{"compound": "BaGeTeO₆", "space_group": "P6̄c2, No. 188", "method": "r²SCAN+rVV10", "K0 [GPa]": 110}
{"compound": "MgIn₂Se₂S₂", "space_group": "R3̄m, No. 166", "method": "HSE06", "calculated energy band gap [eV]": 2.13}
{"compound": "Pd2AsTe", "space_group": "P21/c", "method": "r2SCAN", "mass per unit volume [g/cm^3]": 8.75, "energy above the convex hull of competing phases [meV atom⁻¹]": 48, "crystal binding energy relative to isolated atoms [eV/atom]": 3.67, "total density of states (TDOS) at EF [per eV per atom]": 0.48}
{"compound": "CeHf₃O₈", "space_group": "P1̄, No. 2", "method": "r²SCAN+rVV10", "net spin moment [μB per atom]": 0.00}
{"compound": "HfCuSi₂", "space_group": "P4/nmm, No. 129", "method": "r2SCAN", "K0 [GPa]": 143}
{"compound": "C40 TaGe₂", "system": "compare: mixture", "method": "PBEsol against the same mixture relaxed again", "formation energy with respect to competing phases (PBEsol) [meV atom⁻¹]": -91}
{"compound": "Ba₂GeAs₂(111̄) slab", "space_group": "P2₁/c, No. 14", "method": "r2SCAN", "surface energy [J/m2]": 0.48}
{"compound": "Al2SiTe", "space_group": "I-42d", "system": "(110) surface", "method": "r²SCAN+rVV10", "ionization energy [eV]": 5.14}